First-principles data

* NbPN3 [Amm2]: r2SCAN meta-GGA calculated energy band gap 0.00 eV
* Cu2FeInTe4 [I-4]: HSE06 hybrid DFT calculated energy band gap 0.62 eV
* Mn3Sn2S2 [R-3m]: HSE06 hybrid DFT calculated energy band gap 0.00 eV
* Li3PbF7 [Cm]: r2SCAN meta-GGA calculated energy band gap 3.47 eV
* KLiZnP2O7 [Pmc21]: HSE06 hybrid DFT calculated energy band gap 6.34 eV
* Ge5As2Te8 [P-3m1]: GW (G0W0@HSE06) calculated energy band gap 0.30 eV
* SrY4Pd5 [P4/mmm]: r2SCAN meta-GGA calculated energy band gap 0.00 eV
* Cs4Rb2ZnCoO5 [Cm]: HSE06 hybrid DFT calculated energy band gap 2.66 eV
* YbReSi2O7 [C2]: HSE06 hybrid DFT calculated energy band gap 0.84 eV
* Pd2IrSe6 [C2/m]: r2SCAN+rVV10 calculated energy band gap 0.00 eV
* HfV2O7 [Pa-3]: HSE06 hybrid DFT calculated energy band gap 4.14 eV
* NpHfS4 [C2/m]: HSE06 hybrid DFT calculated energy band gap 2.33 eV